First-principles data

Task: estimate the vdW-DF2 result for tetragonal Lu5In in #123 (lattice fixed to that of Y5In).
Answer: density of states within about 0.2 eV of the Fermi level 1.391 states/eV per atom

Q: What does r²SCAN+D3(BJ)-ATM give for rhombohedral LiCuHfBr6 in #146 (strained +1.5% in shear between [1-100] and [0001])?
A: The energy relative to the unstrained cell is 0.097 meV/atom and the shear stress is 0.076 GPa.

Q: What does DFT-PBEsol give for MgTiIrIn in F-43m?
A: The volume is 16.3 Å³/atom.

Q: What does HSE12 give for cubic Ti3InB in #221?
A: The lowest optical phonon at the zone centre (negative if imaginary) is 160.6 cm⁻¹.

Task: estimate the DFT-PBEsol result for monoclinic CsK2Au3Br6 in #12 (remark: doubtful).
Answer: lattice constant c 7.966 Å

Q: What does hybrid DFT (HSE06) give for tetragonal Ti2GaSn in #119?
A: The elastic constant C13 is 50.77 GPa, the elastic constant C33 is 250.0 GPa, the elastic constant C44 is 62.82 GPa, the Poisson's ratio (Hill average) is 0.251, the longitudinal speed of sound in a polycrystal is 5.717 km/s and the transverse speed of sound in a polycrystal is 3.297 km/s.

Task: estimate the PET-OMAD-S (machine-learned potential) result for cubic AlLaAgIn in #216.
Answer: elastic constant C11 57.21 GPa, elastic constant C12 64.56 GPa and elastic constant C44 -2.28 GPa

Task: estimate the r²SCAN+SOC result for Ta2WCo in Fm-3m (on the lattice of Ta2WRu).
Answer: density of states within about 0.2 eV of the Fermi level 0.516 states/eV per atom, largest spin moment on one atom 1.516 μB and largest orbital moment on one atom, in size 0.103 μB

Task: estimate the DFT-PBEsol result for orthorhombic MgZnSe2 in #31.
Answer: shear modulus (Hill average) 16.38 GPa, Young's modulus (Hill average) 43.55 GPa, Poisson's ratio (Hill average) 0.329, longitudinal speed of sound in a polycrystal 3.714 km/s and transverse speed of sound in a polycrystal 1.874 km/s

Q: What does mBEEF give for monoclinic K4BaSnSe2Te2 in #6?
A: The hole mass (harmonic mean over directions) is 1.270 m_e.

Task: estimate the PET-MAD-S 1.6 (machine-learned potential) result for Ti4WMo3C4 in R3m.
Answer: lowest optical phonon at the zone centre (negative if imaginary) 154.4 cm⁻¹

Q: What does DFT-PBEsol give for Re9CN2 in P-62m?
A: The density of states within about 0.4 eV of the Fermi level is 0.437 states/eV per atom, the shear modulus (Hill average) is 239.7 GPa, the Young's modulus (Hill average) is 603.9 GPa, the highest zone-centre vibration of the computed cell is 655.8 cm⁻¹, the energy of mixing from Re3N and Re3C in the P-6m2 structure is -5.009 meV/atom and the Poisson's ratio (Hill average) is 0.260.

Q: What does hybrid DFT (HSE06) give for hexagonal TiPdIn in #194?
A: The bulk modulus is 135 GPa.

Task: estimate the DFT (r2SCAN) result for rhombohedral Cs4ZnP2 in #166 ((0001) plane strained biaxially by +1.6%) (remark: without LO-TO splitting).
Answer: highest zone-center phonon 413 cm-1

Task: estimate the SevenNet-0 (machine-learned potential) result for tetragonal Hf4ZnCu in #123.
Answer: volume 19.3 Å³/atom

Task: estimate the HSE12s result for tetragonal Ag2Zn in #139 ((100) plane strained biaxially by -1.2%).
Answer: lowest optical phonon at the zone centre (negative if imaginary) 89.25 cm⁻¹

Task: estimate the hybrid DFT (HSE06) result for tetragonal Ba2Zn2AsSbF2 in #99 ([100] axis strained uniaxially by -1.5%).
Answer: calculated smallest direct gap 0.545 eV, energy relative to the unstrained cell 1.433 meV/atom and uniaxial stress, positive in tension -1.346 GPa

Task: estimate the SevenNet-l3i5 (machine-learned potential) result for rhombohedral B2NP in #160.
Answer: shear modulus (Hill average) 115.8 GPa, Young's modulus (Hill average) 287.4 GPa, elastic constant C11 332.3 GPa, elastic constant C12 202.8 GPa, elastic constant C13 26.51 GPa and elastic constant C33 487.4 GPa

Task: estimate the DFT (LDA) result for monoclinic BiAsTe3 in #8 (remark: without LO-TO splitting).
Answer: highest zone-center phonon 184 cm-1

Task: estimate the hybrid DFT (HSE06) result for monoclinic In2BNP2 in #8 ([001] axis strained uniaxially by -0.75%).
Answer: volume 16.9 Å³/atom

Q: What does DFT-PBEsol give for tetragonal LiBaP in #129 (remark: without LO-TO splitting)?
A: The highest zone-center phonon is 393 cm-1.

Task: estimate the BEEF-vdW result for orthorhombic Sc2TiO in #65.
Answer: volume 16.4 Å³/atom

Task: estimate the DFT (r2SCAN) result for tetragonal VMnAl in #107.
Answer: lowest optical phonon at the zone centre (negative if imaginary) 232.2 cm⁻¹

Task: estimate the PET-OMAD-S (machine-learned potential) result for rhombohedral NbSiC2 in #160.
Answer: volume 12.2 Å³/atom

Q: What does DFT (r2SCAN) give for hexagonal Cu3Sn in #194 ((0001) plane strained biaxially by -2%) (remark: without LO-TO splitting)?
A: The highest zone-center phonon is 219 cm-1.

Task: estimate the WC result for tetragonal In3AlSb4 in #115 (remark: doubtful: it includes the strain energy of another functional's geometry).
Answer: formation energy -0.09 eV/atom

Task: estimate the BLYP result for MgLaIr2Ge2 in P-3m1.
Answer: density of states within about 0.2 eV of the Fermi level 0.540 states/eV per atom

Q: What does DFT-PBEsol give for orthorhombic WPt2Cu in #47?
A: The bulk modulus is 278 GPa.

Task: estimate the MGGAC result for zircon-type hafnium silicate.
Answer: calculated smallest direct gap 6.482 eV

Q: What does hybrid DFT (HSE06) give for SnGe in Pmna (+2% uniaxial strain along [010], other dimensions held)?
A: The energy relative to the unstrained cell is 3.449 meV/atom and the uniaxial stress, positive in tension is 1.930 GPa.

Experiment gives unstrained ZnSiP2 (chalcopyrite, I-42d) a band gap of 2.07 eV.
Task: estimate the AM05 result for chalcopyrite zinc silicon phosphide in #122 (-3% strain along the [110] axis, no transverse cell relaxation).
Answer: calculated band gap 1.11 eV

Task: estimate the MACE-MPA-0 (machine-learned potential) result for cubic Hf4O in #221.
Answer: lowest optical phonon at the zone centre (negative if imaginary) 79.96 cm⁻¹